First-principles data

| Formula | Symmetry | System | Functional | Remark | Result |
|---|---|---|---|---|---|
| 4H-SiC | - | vanadium substituting for carbon, 4H polytype, quasi-cubic C site, neutral charge state with 3 unpaired electrons, V relaxed off-site into an interstitial–vacancy-like pair | r²SCAN | - | d(V–C) for the nearest C atom among the neighbours of V and of its original site 2.19 Å; radial force constant for the shortest V–C contact (counting C atoms neighbouring V or its unrelaxed site) 6.7 eV/Å²; length of each of the 3 shortest V–Si contacts, counting neighbors of V and of its unrelaxed position 2.19 Å; k_stretch(V–Si) for the 3 nearest Si neighbouring V or its starting site 14.9 eV/Å²; interatomic distance from V to each of its 2nd to 3rd nearest C among the neighbours of V and of its original site 2.20 Å; longitudinal force constant between V and each of the 2nd to 3rd nearest C atoms neighboring it or its starting site 6.1 eV/Å² |
| InGaZnO4 | P2/m | Si on Ga's site next to interstitial O, Ga and Zn ordered in rows, charge 0, spin 1/2, about C1 symmetry, nucleus: Ga with 5 O at 1.83 to 2.16 Å, 3.46 Å from the atom with the most spin | r²SCAN on HSE06 geometries | this charge is never the stable one | ⁶⁹Ga quadrupolar coupling constant C_Q -27.2 MHz; Voronoi spin population of the atom -0.001 electrons |
| free-standing (010) slab of monoclinic (P21/c) Hf0.5Zr0.5O2 with 6 cation layers | - | Hf planes alternating with Zr planes, each surface with 2 excess O bound as peroxo species per 27 Å² cell | HSE06 on r²SCAN+rVV10 geometries | this method missed its lab check; the k-mesh can miss a band edge | mean bulk-based ionization potential (IP) of the top and bottom surfaces 8.96 eV |
| polar orthorhombic (Pca21) HfO2 with Ce on 6.25% of the cation sites | - | (001) film at -1% biaxial strain, one quasi-random Hf30Ce2O64 cell | r²SCAN+rVV10 | - | effective coordination number of Ce 6.7; d_mean(Ce), bond length 2.252 Å; effective coordination number of Hf 6.8; d_mean(Hf), bond length 2.126 Å; effective coordination number of O 3.4; d_mean(O), bond length 2.130 Å |
| the gas-phase silylation BBr3 + SiH4 → BBr2SiH3 + HBr | - | - | CCSD(T)//ωB97X-D3(BJ) | not checked against measurements | enthalpy of reaction at 298 K 76.4 kJ mol⁻¹ |
| B-doped wurtzite Al0.67Sc0.33N with B on 16.7% of cation sites | - | (0001)-oriented film at -3% biaxial strain, single Al24Sc16B8N48 special quasirandom structure, monodomain | DFT-LDA | not checked against measurements | e33 1.72 C m⁻²; e31 -0.82 C m⁻²; e15 -0.41 C m⁻²; effective thin-film piezoelectric coefficient e31,f -1.77 C m⁻² |
| perovskite CaTiO3 with 1 Ti replaced by Al and 1 O by F in a supercell of 8 formula units | - | minimum-energy configuration among those sampled, fully optimized, P1 symmetry, a ≤ b ≤ c in pseudocubic notation | DFT-LDA | the same calculation in r2SCAN+rVV10 missed its lab check; the cell is polar, so this may be a frozen ferroelectric's response | wavenumber of the soft transverse optical phonon polarised along a 104 cm^-1; soft-mode frequency along the b axis 110 cm^-1; frequency of the c-polarised soft phonon 89 cm^-1; soft-mode share of the a-axis lattice permittivity 0.10; ratio of the soft-mode dielectric strength to the ionic permittivity along b 0.11; c-axis soft-mode contribution normalized to the c-axis ionic dielectric constant 0.12 |
| gas-phase reaction Si(OCH3)3(CH2CH2CH3) + Si(OH)3(Si(OH)3) → Si(OCH3)2(Si(OH)3)(CH2CH2CH3) + Si(OH)3(OCH3) | - | second reactant: a molecular model of an oxygen vacancy, which is an Si-Si bond; surface modeled: silica | ωB97X-D3(BJ) | - | reacting Si-O bond length in reactant 1 1.64 Å; Mayer bond index for the Si-O bond that reacts in the first reactant 1.21; Hirshfeld charge of Si in the first reactant 0.51 e; length of the Si-Si bond of the second reactant that undergoes reaction 2.32 Å; Mayer bond order (MBO) of the second reactant's reacting Si–Si bond 0.88; Hirshfeld atomic charge of Si at the reaction center in reactant 2 0.42 e |
| otherwise H-terminated Si(001)-(2×1) | - | reaction BCl3(g) → BCl2* + Cl* (dissociative adsorption; BCl2 goes to the Ge atom and Cl to the Si atom) at neighbouring atoms of two dimers in one row (bare Si and bare Ge), slab model with a 2.36 nm² lateral cell | RPBE//r²SCAN+rVV10 | not checked against measurements | energy change on going from the separated reactants to the product -1.55 eV |
| the aqueous cleavage of the Si-Si bond of SiH2-Si on an edge of a ten-atom cage cut from silicon and capped with H, as on a (100) face (a cluster model of silicon) by F⁻ | - | 3 further explicit waters, etchant at 1 mol/L, direct path with no adduct | ωB97M-V/C-PCM//B3LYP-D4 | this method missed its lab check | Δ‡G at 25 °C (greatest increase from the reactants or any preceding local minimum) 88.7 kJ mol⁻¹; lg(k/s⁻¹) per bond from Eyring theory at 25 °C and c(etchant) = 1 mol/L -2.8 |
| Cu | No. 225 | Pd_Cu defect | RPBE + defect scattering theory | - | specific residual resistivity (dilute limit) 0.771 μΩ cm per at.% |
| unsupported (112) nanosheet comprising 8 cationic layers of t-ZrO2 (P42/nmc) | - | 3.6 x 3.6 x 5.2 Å reference cell for hkl, uncovered surfaces | one-shot HSE06 on r²SCAN+rVV10 orbitals and geometries | not checked against measurements; it may have no barrier to the lower form; only metastable; the k-mesh can miss a band edge | depth of the bulk conduction band minimum below the mean vacuum level of the two faces 1.18 eV |